Computed values

## SiCl2OCH3* → SiClOCH3* + Cl* on Si-terminated ZrSi2(021) (c < a < b)
rev-vdW-DF2 results
remark: not checked against measurements
energy of reaction with all species adsorbed separately: -0.29 eV

## monoclinic hafnium oxide, W replacing Hf paired with S replacing O, charge -1, spin 3/2, on the O site with 3 Hf at a mean 2.08 Å, about C1 symmetry, nucleus: Hf with 7 O at 2.05 to 2.31 Å, 3.13 Å from the atom with the most spin
HSE06 results
Voronoi spin population of the atom: 0.006 electrons
PAW-sphere s spin population of the atom: 0.001 electrons
Nd↑ − Nd↓ in the atom's PAW sphere: 0.004 electrons

## a-InGaZnO (In:Ga:Zn = 10:1:1), In atom (bonded to 6 O; 2.99 Å from the defect) at interstitial H (charge +1; as a hydroxyl; nearest metals In at 2.8 Å, In at 2.9 Å, In at 2.9 Å, In at 3.0 Å and In at 3.0 Å)
r2SCAN results
remark: not checked against measurements; a learned potential made the glass; includes a lasting rearrangement of the glass; without the cell's charged background, about 0.2 eV higher per unit of positive charge; with the core hole its sign may differ
In 1s binding energy shift in the initial-state approximation, relative to the In mean in the pristine film: -0.01 eV
initial-state chemical shift of the In 1s XPS binding energy from the same atom's defect-free value: -0.17 eV

## aluminum antimonide (AlSb) (F-43m, #216), Cu replacing Al, μi = μi(pure element) for every species
rev-vdW-DF2 with HSE06 band edges results
remark: not checked against measurements
formation energy with the Fermi level at midgap: 1.30 eV
most stable charge state with the Fermi level at midgap: -2 e

## SiCl4(ads) → SiCl3(ads) + Cl(ads) on Mo3Si(110) (Si termination, N precoverage 11.8 nm⁻²), cell cross-section 1.35 nm^2
harmonic transition-state theory on RPBE//rev-vdW-DF2 results
remark: the surface itself rearranges; the layer rearranges into a lower form than its reference; the layer has a lower arrangement that the search missed; counts from the reactant's rearranged layer; may include a further rebuilding of the surface; the reactant is unbound in this method, so this means little
log10(k1/s⁻¹), forward step, T = 200 °C: 4.9
log10(k1/s⁻¹), forward step, T = 300 °C: 6.1
log10(k1/s⁻¹), forward step, T = 400 °C: 7.0

## Mg at the Σ5 (310)[001] symmetric tilt grain boundary in fcc Rh, solute coverage of 1.09 nm⁻²
RPBE results
remark: the same calculation in r2SCAN missed its lab check
lowest segregation energy E_seg,min with respect to the most stable solute site in bulk Rh (negative if bound): -0.50 eV

## Si dangling bond with three Si back-bonds in the presence of added NH2, near the HfO2/Si(001) interface, in the silicon layer, 0.7 Å away from interface 2 with HfO2, bottom (001) face
HISS results
remark: one site in one model; shallow levels aren't counted; a lower structure may be missing; the passivant also bonds to other atoms; its depth differs with its charge
charge state stable for all Fermi levels in the Si band gap: 0.00 e

## a-InGaZnO (In:Ga:Zn = 1:1:4), O atom (bonded to 1 In and 3 Zn; 3.94 Å from the defect) at interstitial H (charge +1; as a hydroxyl; nearest metals Zn at 2.4 Å, Zn at 2.5 Å, Zn at 2.5 Å, Zn at 2.7 Å and In at 3.2 Å)
r2SCAN results
remark: such values missed their lab check; a learned potential made the glass
C_Q(¹⁷O): -3.32 MHz
EFG asymmetry parameter η: 0.60

## carbon (C) (Fd-3m, #227), O on a lattice site paired with Be on a lattice site, charge 0, atom: O with 3 C at 1.59 to 1.60 Å and 1 Be at 1.68 Å, part of the defect
PBEsol ΔSCF on r²SCAN geometries results
remark: such values missed their lab check; one k-point can split like atoms by about 0.3 eV
O 1s XPS chemical shift vs. interstitial O (q = 0): 2.93 eV

## copper dialuminide (CuAl2) (I4/mcm, #140), unsupported 1.12-nm-thick nanosheet with (101) faces, made, 18-atomic-layer slab, Al-terminated on both sides, unrelaxed spacing of 0.34 Å to the subsurface Cu layer, ordered O adlayer of 4.3 atoms/nm² on the top surface
RPBE on rescaled r²SCAN geometries results
remark: this method missed its lab check on elements' work functions
work function Φ averaged over both faces: 4.58 eV

## I abstraction from CH3CH2I* to give C2H5* and I* on Ru(0001) bearing 1.3 PhEt per nm², 1.59 nm² cell, PhEt: ethylbenzene
RPBE//rev-vdW-DF2 results
remark: not checked against measurements
energy of reaction with all species adsorbed separately: -1.24 eV

## a-InGaZnO (In:Ga:Zn = 2:1:1), O atom (neighbours Zn at 1.96 Å (which has 4 O), In at 2.12 Å (6 O), In at 2.22 Å (6 O), In at 2.32 Å (5 O); 2.15 Å from the defect) at an O vacancy (charge 0; the missing O was bonded to 3 In and 1 Zn; nearest metals In at 1.8 Å, Zn at 2.1 Å, In at 2.3 Å, In at 2.3 Å and Ga at 3.3 Å)
LAK on r²SCAN geometries results
remark: such values missed their lab check; a learned potential made the glass
C_Q(¹⁷O): -2.59 MHz
EFG asymmetry parameter η: 0.70

## 4H-silicon carbide, H interstitial paired with Al replacing Si, k configuration on the Si sublattice, M(q = -1) = 1 μ_B, M(q = -2) = 0 μ_B
HSE06 + one-dimensional multiphonon theory results
remark: one charge is never the lowest (negative U); the pair isn't bound at some charges; such values missed their lab check badly, and real capture can be far faster
electron capture cross section by direct multiphonon emission at 300 K for the defect in charge state -1: 6.9e-18 cm²
electron capture cross section by direct multiphonon emission at 150 K for the defect in charge state -1: 1.5e-18 cm²
electron capture cross section by direct multiphonon emission at 450 K for the defect in charge state -1: 1.7e-17 cm²
electron trapping coefficient at 300 K via direct multiphonon emission, trap charge state -1 prior to capture: 1.4e-10 cm³/s
Ea of the electron capture cross section around 300 K, defect initially in charge state -1: 0.06 eV

## hydrogen-terminated silicon (100)-(2×1) with one hydrogen atom at each end of every dimer, band of the symmetric Si-Cl stretch of Cl bonded to Si (mixed with the Si-Si stretch of Si bonded to three Cl and Si; motion of the slab's own bonds; one mode per cell) at the reacting site after the step Si-H* + SiCl4 → Si-SiCl3* + HCl, supercell cross-section 1.2 nm²
rev-vdW-DF2 results
remark: not checked against measurements; the product may have lower forms; less sure, as it couples to atoms that were held
absolute IR intensity A per cell (E-field perpendicular to the surface): 8.8 km/mol

## Ti_Si at the CoSi2(111)/Ru(0001) coincidence interface (Si-terminated CoSi2), one impurity atom per 0.86 nm², near-coincidence match of 7:13 surface cells, in-plane rotation 5.2°, misfit accommodated by straining the ruthenium 2% and 2%
PBEsol results
remark: the same calculation in r2SCAN missed its lab check; an idealized interface, with no sites tried inside the Ru; the conductor would break within itself first
Rice-Wang ΔW_sep per solute, solute retained on the cleaved Ru surface (< 0 embrittling): 2.05 eV

## reaction Ru(chd)(CO)3* → Ru(CO)3* + chd* on Al-terminated RuAl(100) precovered with 1.2 chd per nm², 1.61 nm² cell, chd: 1,3-cyclohexadiene
rev-vdW-DF2 results
remark: a lower path may have been missed; DFT didn't follow the whole path
r(Ru···C) of the scissile bond in the transition structure: 2.13 angstrom
TS imaginary mode frequency with a frozen slab (absolute value): 148 cm⁻¹
q_Bader(ads) at the TS: -1.90 e
E_ZPE(TS) − E_ZPE(IS): -0.06 eV

## 2×1 reconstruction of clean Si0.5Ge0.5(001), band of the Si-H stretch of SiH3 bonded to Si (the higher in wavenumber of 2 such; 2 modes per cell) at the reacting site after the step Si2H6(g) → Si2H5* + H* (at the two atoms of one dimer (bare Si and bare Si)), supercell cross-section 2.5 nm²
rev-vdW-DF2 results
remark: the product may have lower forms
ω_harm (intensity-weighted mean): 2136 cm⁻¹

## near-interface Ge dangling bond with two Si and one Ge back-bonds at SiO2 on strain-relaxed Si0.5Ge0.5(001), 0.9 Å into the Si0.5Ge0.5 from interface 1, total charge 0, reaction: Ge• + HCl → Ge-Cl + H
r2SCAN results
remark: one path at one site in one model; the released atom ends up bonded, not free; an end point may not be fully relaxed; more than one step, with one saddle converged; the path dips below its start; the path dips below its end; the products have a lower arrangement; only H's modes are counted; not checked against measurements
zero-point vibrational energy (ZPVE) correction to the forward barrier height, with H: -0.101 eV
zero-point energy of the transition state minus that of the reactant state, with deuterium: -0.072 eV
ΔZPE‡_rev (H): -0.044 eV
zero-point shift of the backward barrier, ²H: -0.031 eV
change in reaction energy due to zero-point energy, for hydrogen: -0.058 eV
zero-point energy correction to the reaction energy, with deuterium: -0.041 eV

## tausonite (strontium titanate), Ag replacing Ti
r²SCAN with HSE06 band edges results
highest stable charge q: 1 e
q_min (lowest stable charge state): -3 e

## the aqueous oxidation of the Ge-Ge bond of Ge(OGeH3)(GeH3)2-GeH3 (a cluster model of germanium under its native oxide) by peracetic acid, 3 further explicit waters, etchant at 1 mol/L, multistep oxidation
LC-ωPBE-D3(BJ)/SMD//B3LYP-D4 results
remark: this method missed its lab check
G(reactant complex) − G(separated reactants) at 25 °C: 16.4 kJ mol⁻¹
Gibbs free energy of the first transition state (Ge-O bond formation) relative to the separated reactants at 25 °C: 82.7 kJ mol⁻¹
Gibbs free energy of the intermediate (adduct) relative to the separated reactants at 25 °C: 25.0 kJ mol⁻¹
Gibbs energy at 25 °C of the second activated complex (formation of Ge–O, scission of Ge–Ge and O–O, transfer of hydrogen) taking the separated reactants as zero: 128.7 kJ mol⁻¹
G(product complex) − G(separated reactants) at 25 °C: -360.9 kJ mol⁻¹

## aluminum (Al) (Fm-3m, #225), Ar solute substituting for Al at the 60° dislocation with Burgers vector 1/2⟨110⟩, dislocation with b = 1/2⟨110⟩ lying along ⟨110⟩ in the (111) slip plane, defect–image distance 8.5 Å along the line
PBEsol results
bulk value of the shortest Ar bond length: 2.92 angstrom
Löwdin charge of Ar in the bulk: 0.34 e

## amorphous In-Ga-Zn oxide (In:Ga:Zn = 1:4:1), O atom (neighbours Ga at 1.83 Å (which has 4 O), Ga at 1.97 Å (5 O), In at 2.16 Å (5 O); 3.82 Å from the defect) at an O vacancy (charge 0; the missing O was bonded to 1 Ga and 2 Zn; nearest metals Zn at 1.5 Å, Ga at 1.7 Å, Zn at 1.9 Å, Ga at 3.2 Å and In at 3.6 Å)
LAK with a full core hole on r²SCAN geometries results
remark: such values missed their lab check; a learned potential made the glass; includes a lasting rearrangement of the glass
O K-edge XAS onset shift vs. the same atom in the defect-free structure: -0.60 eV
O K-edge absorption centroid shift relative to the same atom without the defect: -0.18 eV

## isolated slab with 8 metal-atom layers built from bulk P42/nmc Hf0.5Zr0.5O2 in the (112) orientation, hkl for a 3.6 × 3.6 × 5.2 Å cell, Hf/Zr planes alternating, 3 × (O → NH) per face per 37 Å²
LDA on r²SCAN+rVV10 geometries results
remark: not checked against measurements; it may have no barrier to the lower form; only metastable
γ_surf (mean of both faces, relative to the crystal and free NH3 and H2O at 0 K): 2.88 J/m2
relative energy (references: monoclinic P21/c bulk, free NH3 and free H2O, 0 K): 909.2 meV per cation

## reaction Ti(N(CH3)2)Cl* → TiCl* + N(CH3)2* on Si/Ti-terminated C54-TiSi2(131) (axes a < b < c)
rev-vdW-DF2 results
remark: this method missed its lab check; the saddle has no imaginary mode on a rigid slab
barrier height from the adsorbed reactant to the transition state: 1.37 eV

## protonolysis reaction RuOF3I(g) + HI(g) → RuOF2I2(g) + HF(g)
PBE0-D3(BJ)//ωB97X-D3(BJ) results
remark: the same calculation in ωB97M-V missed its lab check on transition metals' reaction enthalpies
heat of reaction ΔH at 298 K: -85.3 kJ mol⁻¹

## gaseous SiBr3I, name: tribromoiodosilane
binary-encounter-Bethe (BEB) theory on G0W0 levels//ωB97X-D3(BJ) results
remark: not checked against measurements
incident electron energy at maximum ionization cross section: 59 eV

## solid Bi(C3HF6O)3(py)2 (C3HF6O has SMILES [O-]C(C(F)(F)F)C(F)(F)F), molecular crystal, P32, Z = 3 (primitive cell)
rev-vdW-DF2 results
average Bi–O bond length: 2.196 angstrom
average Bi–N bond length: 2.602 angstrom
closest intermolecular O···H contact: 2.30 angstrom
closest intermolecular F···H contact: 2.40 angstrom
closest intermolecular C···H contact: 2.74 angstrom
closest intermolecular Bi···F contact: 3.44 angstrom

## In dangling bond (backed by two P and one O) with added OH near the interface of Al2O3 on In-terminated InP(001), 0.4 Å from interface 1 into the InP, whose upper (001) face is cation-terminated and abuts Al2O3
HISS results
remark: one site in one model; includes a wider rearrangement of the stack; the site was built around H, so may be tight; a lower structure may be missing; the passivant also bonds to other atoms; not checked against measurements
E_pass with O2 and H2 molecules, EF at midgap of InP, negative means exothermic: -3.17 eV
passivation energy E_pass (H2O in, 1/2 H2 out, negative = exothermic) at midgap Fermi level of InP: -0.41 eV

## the reaction CHCCHCHC* → CHCHC* + CHC* on Ir(100)
rev-vdW-DF2 results
C–C distance at the transition state (breaking bond): 2.16 angstrom
TS imaginary mode frequency with a frozen slab (absolute value): 323 cm⁻¹
q_Bader(ads) at the TS: -0.71 e
E_ZPE(TS) − E_ZPE(IS): -0.11 eV

## gaseous Ir(OH)3, name: trihydroxoiridium
G0W0@ωB97X-D3(BJ)//ωB97X-D3(BJ) results
remark: not checked against measurements
binding energy of occupied level 7, counted from the highest, with levels of like energy grouped: 17.6 eV
binding energy of occupied level 8, counted from the highest, with levels of like energy grouped: 31.2 eV

## SiH3-SiH3 as a silicon cluster model, Si-Si bond oxidized by Br2(aq), 3 extra explicit waters, c(etchant) = 1 mol/L, oxidation in one step
PBE0-D3(BJ)/SMD//B3LYP-D4 results
remark: this method missed its lab check
G(reactant complex) − G(separated reactants) at 25 °C: 31.6 kJ mol⁻¹
Gibbs energy of the transition state relative to the separated reactants (Si-O forms, Si-Br forms, Si-Si breaks and Br-Br breaks, 25 °C): 62.9 kJ/mol
G(product complex) − G(separated reactants) at 25 °C: -272.0 kJ mol⁻¹

## oxidation of the Si–H bond in the silicon cluster model Si(SiH3)2(OH)–H by aqueous H2SO5, extra explicit H2O: 3, etchant: 1 M and preassociated, oxidation: multistep
PBE0-D3(BJ)/SMD//B3LYP-D4 results
remark: this method missed its lab check
G(reactant complex) − G(separated reactants) at 25 °C: 14.2 kJ mol⁻¹
G_rel of the 1st TS (Si–O formation with 2-fold H transfer, 25 °C, separated reactants as reference): 64.3 kJ mol⁻¹
Gibbs free energy of the intermediate (adduct) relative to the separated reactants at 25 °C: 39.7 kJ mol⁻¹
Gibbs energy of the second transition state relative to the separated reactants, H–O forms, Si–H breaks, O–O breaks and 2 H transfers, 25 °C: 104.1 kJ mol⁻¹
G(product complex) − G(separated reactants) at 25 °C: -429.7 kJ mol⁻¹